Computed values

* Sc2FeSi2 in C2/m: r2SCAN meta-GGA volume per atom 16.5 Å³ per atom
* tetragonal Ag2EuSrS2F2 in P4mm: r2SCAN meta-GGA ΔH$_f$ -2.24 eV atom⁻¹
* C$_{18}$H$_{10}$Cl$_2$O$_2$S$_2$ in P-1, no. 2: r2SCAN+rVV10 effective mass of electrons 10.00 m_0
* Ta$_{14}$NbV in Cmmm, no. 65: r2SCAN meta-GGA volume per atom 17.8 Å³ per atom
* Mg3NpN4 in I4/mmm: r2SCAN meta-GGA shear modulus 109 GPa, elastic modulus 267 GPa, Poisson ratio (ν) 0.23, density ρ 6.77 g cm⁻³, modulus of hydrostatic compression 163 GPa, A^U 0.35
* Y$_2$ZnGa$_2$ in P4/mbm, no. 127: r2SCAN meta-GGA ΔH$_f$ -0.62 eV atom⁻¹
* Cd$_2$PdNpO$_6$ in C2/m, no. 12: r2SCAN shifted to the HSE06 gap refractive index at 589 nm in a direction 5° from the a axis 2.30, refractive index for 589 nm light polarised parallel to the b-axis 2.50, refractive index (589 nm, nearly ⊥ ab plane) 2.53
* Mg3Cu2 in P-3m1: r2SCAN meta-GGA orbital-resolved DOS at E$_F$ for Cu 3d (eV⁻¹ per Cu atom) 0.053
* Sr$_3$Mg$_6$In$_5$ in Immm, no. 71: r2SCAN meta-GGA average Bader charge of Sr 1.30 e, average Bader charge of Mg 1.24 e, average Bader charge of In -2.27 e
* Ag$_8$InSn$_2$ in C2/m, no. 12: r2SCAN meta-GGA density of states at the Fermi level with spin-orbit coupling 0.29 per eV per atom
* SbO2 in Pnna: r2SCAN meta-GGA VB1–VB2 splitting 0.00 eV
* Mg$_2$Ag$_5$Ga$_5$ in C2/m, no. 12: r2SCAN meta-GGA C$_{abs}$/V of a small sphere in water (400–700 nm) 10 μm²/μm³, C$_{abs}$/V of a small sphere in water (700–1350 nm) 2.0 μm²/μm³
* Hf$_2$Ga$_3$Al in Cmmm, no. 65: r2SCAN meta-GGA shortest Ga–Ga bond length 2.73 angstrom, minimum hafnium–gallium bond distance d$_{min}$ 2.76 angstrom, minimum hafnium–aluminum bond distance d$_{min}$ 2.84 angstrom
* Sr$_4$MgFe$_2$O$_6$S$_2$ in P-4m2, no. 115: r2SCAN meta-GGA bulk modulus K 90 GPa
* Sc$_4$Mg$_3$Pd in P4/mmm, no. 123: r2SCAN meta-GGA ρλ figure of merit along the worst transport axis 17.4 ×10⁻¹⁶ Ω m²
* NpTaO$_5$ in C2/c, no. 15: r2SCAN meta-GGA electron effective mass along [001] 1.8 m_0, effective electron mass along a* 4.6 m_0, electron effective mass along the b axis 28 m_0